Simulation summary

cubic zinc sulfide by LDA+U -> computed widest gap near the Fermi level 2.259 eV, computed gap between filled and empty levels 2.259 eV; vs expt.: band gap = 3.6 eV (sphalerite, at Γ)
V3Mn2Fe (P4/mmm), Cr substituting for Mn, 1 in 8 by GGA-PBEsol (remark: doubtful) -> net spin moment of the cell 0.983 μB
Zr$_{2}$InN (P2$_{1}$/m, monoclinic), $\mathrm{P_{N}}$, 1/8 substitution by HSE -> density of states within about 0.4 eV of the Fermi level 0.425 states/eV per atom
NbCuAl(100) surface (I4mm, tetragonal), 5.7 Å thin film by r²SCAN -> density of states within about 0.2 eV of the Fermi level 0.498 states/eV per atom
LiCrBr$_{4}$ (P2/m, monoclinic), atomically thin sheet, 3L by r2SCAN+rVV10 -> computed band gap 1.35 eV
MnPd$_{6}$Ni (P4/mmm, tetragonal), $\mathrm{Co_{Ni}}$, 1/4 substitution by r²SCAN -> density of states within about 0.4 eV of the Fermi level 0.879 states/eV per atom, spin polarisation near the Fermi level -41.16 %, net spin moment of the cell 29.61 μB, largest spin moment on one atom 4.258 μB
Ca$_{2}$PdIn (P4/mmm, tetragonal) by PET-OMat-S (machine-learned potential) (remark: doubtful: it relaxed to a cell whose proportions differ from the given one's by over 8%) -> lowest optical phonon at the zone centre (negative if imaginary) 50.91 cm⁻¹
shcherbinaite (vanadium pentoxide), (100) surface plane, 8.8 Å thin film by r2SCAN+D3(BJ)-ATM (remark: doubtful: the cell isn't fully relaxed) -> electron affinity 5.67 eV; vs expt.: V2O5 (Pmmn): electron affinity = 6.46 eV
PtPdAgGa (P4mm) by r2SCAN+D3(BJ)+SOC -> density of states within about 0.4 eV of the Fermi level 0.253 states/eV per atom
Pd20Ag3Au (I4/mmm) by HSE03 (remark: doubtful: it includes the strain energy of another functional's geometry) -> energy of mixing from Pd5Au and Pd5Ag in the P4/mmm structure -2.514 meV/atom
Ag$_{2}$MnSnS$_{4}$ (I-4, tetragonal), $\mathrm{Ge_{Sn}}$, 1/4 substitution by PBEsol+DMFT -> largest lasting moment of a d shell in the paramagnet 4.752 μB, largest instantaneous moment of a d shell 4.779 μB
ordered Na$_{2}$AlScTe$_{1.5}$Se$_{2.5}$ (Cm, monoclinic) by PET-OMat-S (machine-learned potential) -> bulk modulus 37 GPa
Hf2InN (P63/mmc), W substituting for Hf, 1 in 16 by r2SCAN+SOC (remark: doubtful: it includes the strain energy of another functional's geometry) -> substitution energy 2.86 eV
β1-trinickel silicide(311) surface, 5.2 Å thin film by r2SCAN+rVV10 -> surface energy 2.83 J/m²
Si$_{6}$C (I-4m2, tetragonal), $\mathrm{Ge_{Si}}$ (site 4 of 7), x_Ge = 4.17% by r²SCAN -> density of states within about 0.4 eV of the Fermi level 0.038 states/eV per atom
YFe$_{2}$Ge$_{2}$(100) surface (I4/mmm, tetragonal), 7.9 Å thin film by GGA-PBEsol -> mean distance to the nearest neighbour 2.430 Å, distance between the film's outermost nuclei 6.561 Å, shortest distance between two atoms 2.310 Å
ordered Sn$_{0.25}$Si$_{0.25}$Ge$_{0.5}$ (Amm2, orthorhombic), $\mathrm{Ge_{Sn}}^{0}$ (next to 4 Ge), 32-atom host supercell by HSE12 -> computed widest gap near the Fermi level 0.646 eV, computed gap between filled and empty levels 0.646 eV
Hg$_{3}$ZrS$_{2}$Cl$_{6}$ (P2$_{1}$/c, monoclinic), $\mathrm{Au_{Hg}}$ (site 1 of 2), 1/6 substitution by GGA-PBEsol -> lattice constant a 6.592 Å, lattice constant b 7.273 Å, lattice constant c 13.03 Å, mean distance from the doped site to its 2 nearest neighbours 2.359 Å, change in volume per atom -4.222 %
LiLa$_{2}$SbO$_{6}$(010) surface (P2$_{1}$/c, monoclinic), 8.6 Å thin film by HSE -> surface energy 1.13 J/m²
magnesium boron nitride(110) surface (P4/mmm, tetragonal), 4.4 Å thin film by GGA-PBEsol -> ionization energy 4.23 eV
Hf$_{3}$Zr$_{2}$ScCoBi$_{2}$ (Ama2, orthorhombic) by r²SCAN -> mean distance from Sc to its 2 nearest neighbours 2.584 Å
ordered MoS$_{0.5}$Te$_{1.5}$, atomically thin sheet by HSE (remark: doubtful) -> electron affinity 4.09 eV
RuPt4NiGe4 (Amm2) by r²SCAN -> density of states within about 0.4 eV of the Fermi level 0.454 states/eV per atom
Mg$_{2}$ZnSi(010) surface (Amm2, orthorhombic), 11.7 Å thin film by GGA-PBEsol -> computed band gap 0.00 eV
ordered In$_{0.8}$Ga$_{0.2}$As$_{0.6}$Sb$_{0.4}$(010) surface (Cm, monoclinic), 8.7 Å thin film by r²SCAN -> electron affinity 3.81 eV
Ti$_{5}$In$_{6}$(001) surface (Immm, orthorhombic), 19.8 Å thin film by GGA-PBEsol -> computed band gap 0.00 eV
AlB$_{2}$PAs$_{2}$(100) surface (Imm2, orthorhombic), 5.3 Å thin film by HLE17 -> ionization energy 6.43 eV
RuCoGa2 (Fm-3m), (110) surface, 4.1 Å film by HSE (remark: doubtful) -> work function 4.39 eV
Ca6YSe8 (I4/mmm), Ta substituting for Ca, 1 in 12 by r²SCAN -> substitution energy 2.21 eV
Au$_{2}$Ag$_{3}$ (C2/m, monoclinic) by EAM (force field) -> volume 16.8 Å³ per atom
ordered Hf$_{0.5}$Ti$_{0.5}$CuGe$_{2}$ (P4mm, tetragonal), $\mathrm{W_{Ti}}$, 1/4 substitution by MVS -> density of states within about 0.4 eV of the Fermi level 0.282 states/eV per atom
CaMg$_{3}$(10-10) surface (P6$_{3}$/mmc, hexagonal), 11.7 Å thin film by r²SCAN -> mean distance to the nearest neighbour 3.197 Å, distance between the film's outermost nuclei 10.11 Å, shortest distance between two atoms 3.096 Å